When GaAl4Sb5 (Imm2) (+2% uniaxial strain along [010], other dimensions held) is calculated with DFT (PBEsol) (remark: doubtful), the average electron effective mass is 0.16 m_e.
We ran DFT (PBE) on NaO (Immm) (-1.2% biaxial strain in the (010) plane) and found that its average electron effective mass is 0.77 m_e.
When TiSiC2 (P3m1) is calculated with DFT-LDA, the average electron effective mass is 0.89 m_e.
When double perovskite Cs2CuBiCl6 is calculated with GLLB-SC, the average electron effective mass is 0.38 m_e.
When NaCuCl2 (Amm2) is calculated with PBE+D4, the average electron effective mass is 0.29 m_e.
When ScGaAlN3 (I4mm) (-3% biaxial strain in the (001) plane) is calculated with MS2 (remark: doubtful), the average electron effective mass is 0.26 m_e.
When Ba2ZrPbO6 (Fm-3m) is calculated with LAK, the average electron effective mass is 0.37 m_e.
When Li3TaSe2Te2 (F-43m) is calculated with DFT (PBE) (remark: doubtful), the average electron effective mass is 1.65 m_e.
When SrPbTi2O6 (I-42m) (-1% biaxial strain in the (001) plane) is calculated with DFT (PBEsol) (remark: doubtful: the result may have an error that comes from the set-up or the analysis), the average electron effective mass is 0.66 m_e.
When SnPt2S6 (P-31m) (-1% biaxial strain in the (0001) plane) is calculated with PBE+D3(BJ) (remark: doubtful), the average electron effective mass is 0.75 m_e.
We ran DFT (PBE) on Ga3AlO6 (Cm) (+1.5% shear strain between [100] and [010]) and found that its average electron effective mass is 0.26 m_e.
We ran DFT (PBEsol) on Mg4TiSiO8 (F-43m) (remark: doubtful) and found that its average electron effective mass is 3.68 m_e.
We ran DFT (PBEsol) on MgCdHfGeO6 (R3) and found that its average electron effective mass is 0.33 m_e.
When Sc2Al3B3N8 (Pm) is calculated with r2SCAN meta-GGA (remark: doubtful), the average electron effective mass is 1.45 m_e.
When In3GaSe3S (P3m1) is calculated with PBE+D3(BJ), the average electron effective mass is 0.09 m_e.
We ran DFT-LDA on AlGaS3 (R32) and found that its average electron effective mass is 0.43 m_e.